Computed values

Formula & Space group & Case & experiment & Theory & Remark & Result \\
\hline
Ca3ZnSi2 & No. 11 & - & - & r²SCAN & only rough, in a semimetal & ratio of the second-greatest to the greatest of the three principal plasma energies 0.74 \\
NiWO4 & No. 13 & double counting: following, bands: pbesol, kelvin: 600, wavelength: 633 & NiWO4 (wolframite, P2/c): band gap = 2.97 eV & PBEsol+DMFT at 600 K with no U on the anions & - & paramagnet's gap in DMFT's optics 2.7 eV; reflectance at 633 nm by DMFT 20 %; absorption coefficient at 633 nm by DMFT 0.0 per μm; photon energy at which an insulator's absorption reaches 5 per μm by DMFT 2.9 eV; solar absorptance of an insulator's 200 nm film by DMFT 8 % \\